Within Stillinger-Weber (force field), ordered Cd0.5Hg0.5S (P-4m2) (under uniaxial strain of -2% in the [110] direction) (remark: without LO-TO splitting) is found to have a highest phonon wavenumber at q = 0 (without LO–TO splitting) of 371 1/cm.

Within DFT-PBE, sinoite (disilicon dinitride oxide) (remark: without LO-TO splitting) is found to have a highest phonon wavenumber at q = 0 (without LO–TO splitting) of 1041 1/cm.

Within rSCAN, rock salt yttrium monoarsenide (remark: without LO-TO splitting) is found to have a highest phonon wavenumber at q = 0 (without LO–TO splitting) of 177 1/cm.

ordered NiGe0.5Si0.5 (Pmn2_1) was studied in MACE-MPA-0 (machine-learned potential) (remark: without LO-TO splitting), where its highest phonon wavenumber at q = 0 (without LO–TO splitting) equals 355 1/cm.